{"formula": "amorphous oxide with a metal composition of In:Ga:Zn = 1:3:6", "case": "O atom (bonded to 1 Ga and 2 Zn; 2.40 Å from the defect) at an O vacancy holding two H (charge 0; as two H on metals; the missing O was bonded to 1 Ga and 3 Zn; nearest metals Ga at 1.6 Å, Zn at 2.1 Å, Zn at 2.2 Å, Zn at 2.7 Å and Zn at 3.4 Å)", "xc": "DFT-r2SCAN", "remark": "not checked against measurements; a learned potential made the glass; with the core hole its sign may differ", "initial-state O 1s core-level binding energy shift relative to the O average in the defect-free film [eV]": -0.45, "initial-state contribution to the O 1s binding energy shift, referenced to the same atom with no defect present [eV]": -0.10}
{"formula": "amorphous oxide with a metal composition of In:Ga:Zn = 1:2:1", "case": "O atom (bonded to 1 In, 1 Ga and 1 Zn; 3.09 Å from the defect) at interstitial H (charge -1; as H on metal; nearest metals In at 1.7 Å, Ga at 2.5 Å, Ga at 3.1 Å, Ga at 3.1 Å and In at 3.2 Å)", "xc": "DFT-r2SCAN", "remark": "not checked against measurements; a learned potential made the glass; usually not the lowest form at this charge; without the cell's charged background, about 0.2 eV higher per unit of positive charge; with the core hole its sign may differ", "initial-state O 1s core-level binding energy shift relative to the O average in the defect-free film [eV]": -0.49, "initial-state contribution to the O 1s binding energy shift, referenced to the same atom with no defect present [eV]": 0.05}
{"formula": "amorphous In-Zn oxide (In:Zn = 2:1)", "case": "O atom (neighbours Zn at 1.94 Å (which has 4 O), Zn at 1.98 Å (4 O), In at 2.04 Å (5 O); 3.44 Å from the defect) at interstitial H (charge -1; as H on metal; nearest metals Zn at 1.7 Å, In at 1.9 Å, Zn at 2.8 Å, Zn at 3.0 Å and Zn at 3.4 Å)", "xc": "DFT-r2SCAN", "remark": "not checked against measurements; a learned potential made the glass; usually not the lowest form at this charge; includes a lasting rearrangement of the glass; without the cell's charged background, about 0.2 eV higher per unit of positive charge; with the core hole its sign may differ", "initial-state O 1s core-level binding energy shift relative to the O average in the defect-free film [eV]": -0.10, "initial-state contribution to the O 1s binding energy shift, referenced to the same atom with no defect present [eV]": -0.62}
{"formula": "amorphous form of InGaZnO4", "case": "O atom (bonded to 1 In and 2 Ga; 2.75 Å from the defect) at an O vacancy with one H 2.2 Å away (charge -1; as H on metal; the missing O was bonded to 1 In, 1 Ga and 1 Zn; the metals nearest to the vacant site are In at 1.6 Å, Ga at 1.7 Å, Zn at 2.5 Å, Zn at 2.7 Å and Ga at 3.7 Å)", "xc": "DFT-r2SCAN", "remark": "not checked against measurements; a learned potential made the glass; metals trap two of the electrons, and in HSE06 such forms are almost never as stable as charge +1; without the cell's charged background, about 0.2 eV higher per unit of positive charge; with the core hole its sign may differ", "initial-state O 1s core-level binding energy shift relative to the O average in the defect-free film [eV]": -0.10, "initial-state contribution to the O 1s binding energy shift, referenced to the same atom with no defect present [eV]": -0.13}